Computed values

HSEsol predicts that orthorhombic Cr3B4 (Immm) has an E_f of -0.27 eV per atom. Experimentally, it has a formation enthalpy of -281.2 kJ/mol (orthorhombic, 298 K).